Formula & Space group & System & Theory & Result \\
\hline
Zr3CN2 & Immm & - & r2SCAN & density of states within about 0.2 eV of the Fermi level 0.276 states/eV per atom; Drude plasma energy (mean over directions) 6.811 eV; resistivity times mean free path, ρλ (mean over directions) 9.696 10⁻¹⁶ Ω m² \\
MgSe2 & I4/mcm & - & WC & density of states within about 0.2 eV of the Fermi level 0.098 states/eV per atom \\
CaCu3Si & I4mm & cell parameters taken from CaPt3Si & PBEsol & density of states within about 0.2 eV of the Fermi level 0.510 states/eV per atom; Drude plasma energy (mean over directions) 5.574 eV; Drude plasma energy (in the basal plane) 5.439 eV; Drude plasma energy (along c) 5.834 eV; resistivity times mean free path, ρλ (mean over directions) 10.53 10⁻¹⁶ Ω m²; resistivity times mean free path, ρλ (in the basal plane) 10.61 10⁻¹⁶ Ω m² \\
Nb7Au & P4/mmm & - & optPBE-vdW & density of states within about 0.2 eV of the Fermi level 0.927 states/eV per atom; shear modulus (Hill average) 41.60 GPa; Young's modulus (Hill average) 115.6 GPa; elastic constant C11 236.9 GPa; elastic constant C12 142.7 GPa; elastic constant C13 136.8 GPa \\
WZnAl2 & I-4m2 & biaxially strained by -2% in the (001) plane & r2SCAN & density of states within about 0.2 eV of the Fermi level 0.123 states/eV per atom; energy relative to the unstrained cell 14.55 meV/atom; mean in-plane stress, positive in tension -8.404 GPa \\
ZrNbVN3 & Cm & - & LDA & density of states within about 0.2 eV of the Fermi level 0.535 states/eV per atom \\
RuSeF & P3m1 & - & rVV10 & density of states within about 0.2 eV of the Fermi level 0.650 states/eV per atom; mean Fermi velocity 2.058 10⁵ m/s; spin polarisation near the Fermi level -86.20 %; shear modulus (Hill average) 20.70 GPa; Young's modulus (Hill average) 54.82 GPa; elastic constant C11 97.77 GPa \\
CaInSeS & R3m & on the lattice of CaYSeS & PBEsol & density of states within about 0.2 eV of the Fermi level 0.697 states/eV per atom; mean Fermi velocity 2.378 10⁵ m/s \\